DFT results

We ran r2SCAN on YTi2Rh4Al (space group R-3m) and found that its absorption cross section per unit volume of a small sphere in water from 400 to 700 nm is 13 μm²/μm³ and its absorption cross section per unit volume of a small sphere in water from 700 to 1350 nm is 4.9 μm²/μm³. We ran r2SCAN+rVV10 on Ag4Cl5 (space group P-1, triclinic) and found that its absorption cross section per unit volume of a small sphere in water from 400 to 700 nm is 3.7 μm²/μm³ and its absorption cross section per unit volume of a small sphere in water from 700 to 1350 nm is 15 μm²/μm³. When MnRh4Ga5 (space group P4/mmm, tetragonal) is calculated with r2SCAN, the absorption cross section per unit volume of a small sphere in water from 400 to 700 nm is 16 μm²/μm³ and the absorption cross section per unit volume of a small sphere in water from 700 to 1350 nm is 5.9 μm²/μm³. We ran r2SCAN on Sc4Ru2PdGa (space group R-3m, rhombohedral) and found that its absorption cross section per unit volume of a small sphere in water from 400 to 700 nm is 17 μm²/μm³ and its absorption cross section per unit volume of a small sphere in water from 700 to 1350 nm is 7.1 μm²/μm³. We ran r2SCAN on Y2MgTiN (space group P4/mmm, tetragonal) and found that its absorption cross section per unit volume of a small sphere in water from 400 to 700 nm is 17 μm²/μm³ and its absorption cross section per unit volume of a small sphere in water from 700 to 1350 nm is 6.9 μm²/μm³. We ran r2SCAN on Fe3Co5 (space group R-3m, rhombohedral) and found that its absorption cross section per unit volume of a small sphere in water from 400 to 700 nm is 14 μm²/μm³ and its absorption cross section per unit volume of a small sphere in water from 700 to 1350 nm is 6.1 μm²/μm³. When Mn2VAl (space group Fm-3m, cubic) is calculated with r2SCAN, the absorption cross section per unit volume of a small sphere in water from 400 to 700 nm is 12 μm²/μm³ and the absorption cross section per unit volume of a small sphere in water from 700 to 1350 nm is 5.6 μm²/μm³. We ran r2SCAN on LaNiGa6 (space group P4/mmm, tetragonal) and found that its absorption cross section per unit volume of a small sphere in water from 400 to 700 nm is 11 μm²/μm³ and its absorption cross section per unit volume of a small sphere in water from 700 to 1350 nm is 5.1 μm²/μm³. We ran r2SCAN on Mn2FeGeN (space group P4/mmm, tetragonal) and found that its absorption cross section per unit volume of a small sphere in water from 400 to 700 nm is 16 μm²/μm³ and its absorption cross section per unit volume of a small sphere in water from 700 to 1350 nm is 4.9 μm²/μm³. We ran r2SCAN+rVV10 on IrBi4 (space group I41/a, tetragonal) and found that its absorption cross section per unit volume of a small sphere in water from 400 to 700 nm is 12 μm²/μm³ and its absorption cross section per unit volume of a small sphere in water from 700 to 1350 nm is 4.4 μm²/μm³. When Ca2MgAu3Zn4 (space group P-4m2, tetragonal) is calculated with r2SCAN, the absorption cross section per unit volume of a small sphere in water from 400 to 700 nm is 26 μm²/μm³ and the absorption cross section per unit volume of a small sphere in water from 700 to 1350 nm is 3.3 μm²/μm³. We ran r2SCAN on Hf4AuC2 (space group Cmcm, orthorhombic) and found that its absorption cross section per unit volume of a small sphere in water from 400 to 700 nm is 19 μm²/μm³ and its absorption cross section per unit volume of a small sphere in water from 700 to 1350 nm is 6.2 μm²/μm³.